First-principles data

Q: What does PBEsol give for Cu on an Al site at the Σ9 (221)[11̄0] symmetric tilt grain boundary of CsCl-structured NiAl (A = 0.74 nm² per solute) (remark: not checked against measurements)?
A: The solute binding energy at the most stable site relative to a substitutional site in bulk NiAl, negative if bound is -0.10 eV.